Simulation summary

interface of AlxGa1−xN (x = 0.8125) with InxAl1−xN (x = 0.25) on Al0.5625Ga0.4375N(0001) by HSE06 + spin-orbit coupling => calculated first layer's gap 4.96 eV
interface of GaN with InxAl1−xN (x = 0.375) on ZnO(0001) by HSE06 + spin-orbit coupling => calculated first layer's gap 3.04 eV
Al0.0625Ga0.9375N/In0.25Al0.75N on GaN(0001) by HSE06 + spin-orbit coupling => calculated first layer's gap 3.35 eV
interface of AlxGa1−xN (x = 0.625) with InxGa1−xN (x = 0.1875) on GaN(0001) by HSE06 + spin-orbit coupling => calculated first layer's gap 4.31 eV
interface of InxGa1−xAs (x = 0.8125) with GaAs1−xSbx (x = 0.5) on In0.625Al0.375As(001) by HSE06 + spin-orbit coupling => calculated first layer's gap 0.412 eV